Calculated properties

Calculations on Na2ThPuN4 (space group P2/m) with r²SCAN yield a m*_h,b of 0.48 m₀ and a hole effective mass along the a axis of 8.3 m₀.

Calculations on BaAg(CO3)2 (space group C2/c) with r²SCAN yield an effective mass of holes normal to the (100) plane of 1.7 m₀, a m*_h,b of 16 m₀ and a hole effective mass along the c axis of 18 m₀.